Calculated properties

We ran r2SCAN meta-GGA on the (010) surface of Y2IrSi2 (space group C2/m) (6.3 Å film) and found that its vacuum work function is 3.8 eV.